Simulation summary

tetragonal Fe2Co (I4/mmm), (105) face / r²SCAN / surface energy: 2.79 J/m2
tetragonal ordered MgSe0.2S0.8 (I4/mmm), ion: Mg, by: vacancy, directions: 1 / a learned potential (on structures that it relaxed and DFT didn't) / diffusion barrier of magnesium vacancies along the easiest route, computed with a machine-learning force field (MLFF): 1.10 eV
monoclinic PbI2Cl2 (C2/c) / r2SCAN+rVV10 / average volume per atom: 37.2 Å^3/atom
tetragonal TbMn2Ge2 (I4/mmm) / r²SCAN / bulk modulus B: 86 GPa
PrNiHg (Cmcm), (170) surface, no spin / r²SCAN / surface energy: 0.96 J/m2
triclinic RbCdGeAs2 (P-1) / r2SCAN+rVV10 / ΔEf: -0.40 eV per atom
tetragonal YNiAl5 (P4/mmm) / r2SCAN+DMFT at 600 K with a fixed double counting, paramagnetic / PM-state E_gap (DMFT): 0.0 eV / DMFT mass renormalization: 1.03 / DMFT-calculated electronic heat capacity coefficient per f.u.: 4.2 mJ/(mol K²) / largest equal-time local moment along one axis in DMFT: 0.93 Bohr magnetons / maximum persistent local moment μ_loc (one Cartesian component, paramagnetic DMFT): 0.00 Bohr magnetons
orthorhombic Sr2Pb2CuFeO6 (Pnc2) / HSE / total magnetic moment per atom: 0.00 Bohr magnetons per atom
tetragonal FePt6Zn (P4/mmm) / r²SCAN / volumetric mass density: 18.23 g/cm³ / E_compound − E_competing phases: -12 meV per atom / crystal binding energy relative to isolated atoms: 5.37 eV per atom / density of states at the Fermi energy: 0.77 per eV per atom
Bi2Sn3Se6 (R-3m) / optB86b-vdW / ΔEf: -0.43 eV per atom
hexagonal ZrCo6Ge6 (P6/mmm), (21-30) face, spin polarization neglected / r²SCAN / surface energy: 1.88 J/m2
monoclinic CuMnTeO6 (Pc), (100) face / r²SCAN / surface energy: 1.10 J/m2
monoclinic SrLaNiRuO6 (Pc), (010) face / r²SCAN / VBM depth below vacuum: 5.19 eV
trigonal CoCu8 (P-3m1) / r²SCAN / volumetric mass density: 9.19 g/cm³ / E_compound − E_competing phases: 32 meV per atom / crystal binding energy relative to isolated atoms: 3.95 eV per atom / density of states at the Fermi energy: 0.36 per eV per atom
Tl2SnSb2Se6 (P-3) / HSE / computed band-gap energy: 1.08 eV
triclinic C12H7O3F (P-1) / HSE06+D3 / computed band-gap energy: 3.76 eV
rhombohedral Mg4Rh3Au (R-3m), (0001) face / r²SCAN / surface energy: 1.60 J/m2
orthorhombic K2CaI4 (Pbam) / r²SCAN / computed band-gap energy: 4.40 eV
GaAl(PO4)2 (P3121) / r²SCAN / volumetric mass density: 3.08 g/cm³ / E_compound − E_competing phases: 1 meV per atom / crystal binding energy relative to isolated atoms: 5.58 eV per atom
tetragonal LaFe9Si4 (I4/mcm) / r²SCAN / elastic shear modulus: 64 GPa / modulus of elasticity: 162 GPa
pyrochlore Ca2Ir2O7 / r²SCAN / computed band-gap energy: 0.00 eV
rhombohedral ordered ZnTe0.25Se0.75 (R3m) / QSGW with the vertex / bandgap Eg (QSGW + vertex): 2.03 eV / smallest direct gap in vertex-corrected quasiparticle self-consistent GW: 2.03 eV
tetragonal Cs3CoF5 (I4/mcm) / HSE / total magnetic moment per atom: 0.33 Bohr magnetons per atom
monoclinic Sr2Pb3O8 (C2/m) / HSE / computed direct gap Eg^dir: 2.65 eV
monoclinic Sr2SiS4 (P21/m) / AFQMC on the volume (with the RPA's size correction) / AFQMC bulk modulus: 39.6 GPa / V_AFQMC: 24.04 Å^3/atom / volume correction ΔV/V from AFQMC: -2.4 %
V4GaC2 (Cmcm), (023) surface / r²SCAN / work function φ: 4.15 eV
CdInSbTe (R3m) / r2SCAN+rVV10 / average volume per atom: 34.7 Å^3/atom
tetragonal Li3RhAl4 (I4/mmm) / r²SCAN / bulk modulus B: 79 GPa
trigonal CuNb2S4 (P3m1) / r2SCAN+rVV10 / ΔEf: -1.11 eV per atom
Ba3Sc2O6 (I4/mmm) / HSE / computed band-gap energy: 3.42 eV
AuBe (P213) / r²SCAN / elastic shear modulus: 49 GPa / modulus of elasticity: 134 GPa
R-Nb2O5 / G₀W₀@r2SCAN / offset of the lowest direct bandgap above the fundamental bandgap in one-shot GW before excitonic corrections: 0.61 eV